Simulation summary

With binary-encounter-Bethe (BEB) theory on Hartree-Fock orbitals with an ωB97M-V threshold, we obtain for gaseous Zn(NH2)2 (name: diamidozinc) (remark: not checked against measurements) a peak electron-impact total ionization cross section (TICS) of 8.04 Å² and an electron energy E_max at peak ionization cross section of 84 eV.